Within HLE16, the (010) surface of NiWO4 (P2/c) (16.9 Å film) (remark: not the ground state) is found to have a conduction band minimum below the vacuum level of 9.12 eV.

Within PBEsol, Ag5Al4 (I4/mmm) is found to have a cell volume per atom of 16.1 Å³/atom.

Within LDA, a (001)-oriented Li₄SeO₅ surface (C2/c) (11.6 Å thick film) is found to have a theoretical bandgap energy of 2.80 eV.

The neutral Cu interstitial (Cuᵢ) in MoZnInF₆ (P312) (27-atom simulation cell) was studied in DD-RSH-CAM (remark: doubtful), where its theoretical width of the largest electronic gap close to EF equals 2.758 eV.

The (010) surface of ZrTa5C6 (Cmmm) (20.1 Å film) was studied in mTASK, where its work function equals 2.68 eV.

Within PET-MAD-S 1.6 (machine-learned potential), BaIrIn₂ (R3m) is found to have a GH of 21.44 GPa, a polycrystalline Young's modulus (Hill) of 56.66 GPa, a C11 of 110.6 GPa, a C12 of 68.72 GPa, a C13 of 31.30 GPa and a C33 of 51.50 GPa.

a (010)-oriented LaCo₂Ga₅ surface (Immm) (10.2 Å thick film) was studied in PBEsol, where its surface energy γ equals 1.46 J m⁻².

MnCo₄Pd (P2/m) was studied in SevenNet-l3i5 (machine-learned potential), where its GH equals 61.00 GPa, its polycrystalline Young's modulus (Hill) equals 156.8 GPa, its Poisson's ratio νH in the Hill approximation equals 0.286, its longitudinal wave velocity of the polycrystalline aggregate equals 4.730 km/s, its polycrystalline shear wave velocity equals 2.591 km/s and its Debye temperature from elastic wave velocities equals 374.7 K.

a (100)-oriented SrRuPF surface (P4/nmm) (4.0 Å thick film) was studied in r2SCAN, where its surface energy γ equals 1.25 J m⁻².

Within PET-OMAD-S (machine-learned potential), a Zn substitutional on Al (Zn_Al) in MoSi2-type Au₂Al (I4/mmm) (1 out of 16) is found to have a substitution energy of 0.53 eV.

Within r2SCAN, a (010)-oriented CrCo₅ surface (Amm2) (6.1 Å thick film) (remark: doubtful) is found to have a theoretical bandgap energy of 0.00 eV.

Within HSE06, a neutral vacant Te site (Va_Te) (site 1 of 2) in Ge₆SSe₃Te₂ (P1) (36-atom simulation cell) is found to have a theoretical width of the largest electronic gap close to EF of 0.426 eV and a theoretical energy gap between occupied and unoccupied states of 0.426 eV.